PBEsol gives wurtzite magnesium selenide (-2.25% uniaxial strain along [1-100], other dimensions held) an E_strain of 2.979 meV atom⁻¹ and a stress along the uniaxial loading direction (positive for tension) of -1.579 GPa.

PET-OMat-S (machine-learned potential) gives Mg₂SnO₄ (magnesium orthostannate) in C2/m, No. 12 (+0.75% uniaxial strain along [100]) an E_strain of 0.296 meV atom⁻¹ and a stress along the uniaxial loading direction (positive for tension) of 0.976 GPa.

r2SCAN predicts that SiO₂ (silicon(IV) oxide) in Ia3̄d, No. 230 (+0.75% biaxial strain in the (111) plane) has an E_strain of 0.820 meV atom⁻¹ and a mean in-plane stress σ_∥ (positive = tensile) of 1.064 GPa.

MACE-MPA-0 (machine-learned potential) predicts that K2AuCuSe2 in C2/m (+0.75% biaxial strain in the (010) plane) has an E_strain of 0.533 meV atom⁻¹ and a mean in-plane stress σ_∥ (positive = tensile) of 0.344 GPa.

r2SCAN predicts that Na₅NpO₆ in C2/m, No. 12 (+2.25% biaxial strain in the (100) plane, other dimensions held) has an E_strain of 5.527 meV atom⁻¹ and a mean in-plane stress σ_∥ (positive = tensile) of 2.903 GPa.

r2SCAN+D4 gives Mg₂AgF₅ in Cmcm, No. 63 (+2% biaxial strain in the (001) plane) an E_strain of 4.070 meV atom⁻¹ and a mean in-plane stress σ_∥ (positive = tensile) of 2.625 GPa.

BLYP predicts that Ti₃AlN in Pm3̄m, No. 221 (+3.6% uniaxial strain along [001]) (remark: doubtful) has an E_strain of 0.304 meV atom⁻¹.

LDA predicts that wurtzite-stannite copper cadmium germanium sulfide (+1% biaxial strain in the (010) plane) has an E_strain of 1.606 meV atom⁻¹ and a mean in-plane stress σ_∥ (positive = tensile) of 1.351 GPa.

r2SCAN+D3(BJ)+SOC gives stannite Cu₂HgGeS₄ (-1% uniaxial strain along [100]) an E_strain of 0.303 meV atom⁻¹ and a stress along the uniaxial loading direction (positive for tension) of -0.494 GPa.

PET-MAD-S 1.6 (machine-learned potential) predicts that Ag₄CuCl₅ in R3m, No. 160 (+2.4% biaxial strain in the (0001) plane, other dimensions held) has an E_strain of 5.120 meV atom⁻¹ and a mean in-plane stress σ_∥ (positive = tensile) of 1.326 GPa.

HSEsol predicts that NbAs (niobium monoarsenide) in I4₁md, No. 109 (-2.25% uniaxial strain along [110], other dimensions held) has an E_strain of 12.54 meV atom⁻¹ and a stress along the uniaxial loading direction (positive for tension) of -10.95 GPa.

r2SCAN+D3(BJ) predicts that NbTiMoS₆ in P3m1, No. 156 (+2% biaxial strain in the (0001) plane, other dimensions held) has an E_strain of 11.59 meV atom⁻¹ and a mean in-plane stress σ_∥ (positive = tensile) of 4.801 GPa.

r2SCAN gives K₂LiScBr₆ in I4/m, No. 87 (+1.5% biaxial strain in the (001) plane) an E_strain of 1.195 meV atom⁻¹ and a mean in-plane stress σ_∥ (positive = tensile) of 0.430 GPa.

MACE-MPA-0 (machine-learned potential) predicts that Nb₄CoPtAl₆ in P3̄m1, No. 164 (-2.4% biaxial strain in the (0001) plane) has an E_strain of 18.32 meV atom⁻¹ and a mean in-plane stress σ_∥ (positive = tensile) of -8.232 GPa.

r2SCAN gives BaLa₂O₄ in Cmcm, No. 63 (+0.75% uniaxial strain along [100]) an E_strain of 0.452 meV atom⁻¹ and a stress along the uniaxial loading direction (positive for tension) of 1.202 GPa.

SevenNet-l3i5 (machine-learned potential) gives Eu2STe in P4/mmm (+3% uniaxial strain along [100], other dimensions held) an E_strain of 5.396 meV atom⁻¹ and a stress along the uniaxial loading direction (positive for tension) of 1.820 GPa.

PET-OMAD-S (machine-learned potential) predicts that Si₅S₆ in C2/m, No. 12 (-1.6% uniaxial strain along [100]) has an E_strain of 1.068 meV atom⁻¹ and a stress along the uniaxial loading direction (positive for tension) of -1.253 GPa.

SevenNet-l3i5+D3(BJ) (machine-learned potential) predicts that K₃TeO₃F₃ in R3, No. 146 (+3% biaxial strain in the (0001) plane, other dimensions held) has an E_strain of 8.270 meV atom⁻¹ and a mean in-plane stress σ_∥ (positive = tensile) of 2.346 GPa.

CHGNet 0.3.0 (machine-learned potential) predicts that L21 FeCo₂Ge (-1% biaxial strain in the (001) plane) has an E_strain of -0.093 meV atom⁻¹ and a mean in-plane stress σ_∥ (positive = tensile) of 0.120 GPa.

PET-OMat-S (machine-learned potential) predicts that Zr₄Fe₇Ge₆ in Im3̄m, No. 229 (+3% biaxial strain in the (001) plane) has an E_strain of 18.27 meV atom⁻¹ and a mean in-plane stress σ_∥ (positive = tensile) of 6.295 GPa.

PET-OMat-S (machine-learned potential) predicts that Mn3Cr5Fe3Si5 in R3m (+1.5% biaxial strain in the (0001) plane) has an E_strain of 5.443 meV atom⁻¹ and a mean in-plane stress σ_∥ (positive = tensile) of 4.973 GPa.

SevenNet-0 (machine-learned potential) predicts that B₆PBi₃Sb₂ in P3m1, No. 156 (+1.6% uniaxial strain along [1-100]) has an E_strain of 1.505 meV atom⁻¹ and a stress along the uniaxial loading direction (positive for tension) of 1.641 GPa.

PET-MAD-S 1.6 (machine-learned potential) predicts that RbCdInI₄Br₂ in C2, No. 5 (-1.5% biaxial strain in the (001) plane) has an E_strain of 1.653 meV atom⁻¹ and a mean in-plane stress σ_∥ (positive = tensile) of -0.422 GPa.

PET-OMAD-S (machine-learned potential) predicts that magnesium metasilicate ilmenite (-1.5% uniaxial strain along [1-100]) has an E_strain of 2.309 meV atom⁻¹ and a stress along the uniaxial loading direction (positive for tension) of -5.550 GPa.

PBEsol gives A15 V₃Ir (+1.5% shear strain between [110] and [001]) an E_strain of 1.033 meV atom⁻¹ and a shearing stress of 1.660 GPa.

PET-OMAD-S (machine-learned potential) predicts that Y₂Pd₃ZnSi₄ in P4̄m2, No. 115 (+2% biaxial strain in the (001) plane, other dimensions held) has an E_strain of 10.03 meV atom⁻¹ and a mean in-plane stress σ_∥ (positive = tensile) of 4.599 GPa.

PET-MAD-S 1.6 (machine-learned potential) gives Ni₂AuSn₄ in R3̄m, No. 166 (+3.6% biaxial strain in the (11-20) plane, other dimensions held) an E_strain of 29.39 meV atom⁻¹ and a mean in-plane stress σ_∥ (positive = tensile) of 6.032 GPa.

PET-MAD-S 1.6 (machine-learned potential) gives TiRh₃ in Pm3̄m, No. 221 (+3.6% shear strain between [110] and [001]) an E_strain of 9.383 meV atom⁻¹ and a shearing stress of 5.856 GPa.

PET-OMat-S (machine-learned potential) predicts that MgLa3N in Pmmm (-1% biaxial strain in the (010) plane) has an E_strain of 1.368 meV atom⁻¹ and a mean in-plane stress σ_∥ (positive = tensile) of -0.795 GPa.

PET-OMat-S (machine-learned potential) gives Ag₂GeSiTe₄ in Fmm2, No. 42 (+2% uniaxial strain along [001]) an E_strain of 0.776 meV atom⁻¹ and a stress along the uniaxial loading direction (positive for tension) of 0.404 GPa.

r2SCAN gives tetragonal lanthanum orthovanadate in I4₁/amd, No. 141 (+2% uniaxial strain along [100]) an E_strain of 2.927 meV atom⁻¹ and a stress along the uniaxial loading direction (positive for tension) of 3.200 GPa.

rev-vdW-DF2 gives CaSnCl₄ in C2/m, No. 12 (+2.4% biaxial strain in the (100) plane) an E_strain of 4.256 meV atom⁻¹ and a mean in-plane stress σ_∥ (positive = tensile) of 1.085 GPa.